The etch step (*O)SiF3 + F(g) → *O• + SiF4(g) (F• breaking the last Si-O back bond, from the Si side; once the site has reacted with 1 HF) on low quartz SiO2(0001) with 9.7 F per square nanometre (1.44 nm² slab cell) was studied in transition-state theory on HSE06-D3(BJ)//r2SCAN+rVV10 with a CCSD(T) cluster correction (remark: this method missed its lab check on barriers; semilocal DFT tends to lower or remove radicals' barriers), where its base-10 logarithm of the forward rate per unoccupied site in s⁻¹, from the gas at 1 Torr, 25 °C equals -8.9, its base-10 logarithm of the forward rate per unoccupied site in s⁻¹, from the gas at 1 Torr, 250 °C equals -3.4 and its base-10 logarithm of the forward rate per unoccupied site in s⁻¹, from the gas at 1 Torr, 600 °C equals -0.4. Within transition-state theory on HSE06-D3(BJ)//r2SCAN+rVV10, the etch step (*Ge)(*GeH)2Ge(CH3) + HF(g) → (*Ge)(*GeH)GeF(CH3) + *GeH2 (HF breaking the Ge-Ge chain bond) on H-Ge(110) surface with each top Ge atom singly terminated (A_cell = 1.36 nm²) (remark: r2SCAN+rVV10 missed its lab check on barriers) is found to have a log10 of the forward rate per vacant site (s⁻¹) from the gas at a reactant partial pressure of 1 Torr and 25 °C of -32.8, a log10 of the forward rate per vacant site (s⁻¹) from the gas at a reactant partial pressure of 1 Torr and 250 °C of -17.4, a log10 of the forward rate per vacant site (s⁻¹) from the gas at a reactant partial pressure of 1 Torr and 600 °C of -9.1 and a log10 k (k in s⁻¹, reaction from the adsorbed state, 25 °C) of -26.2.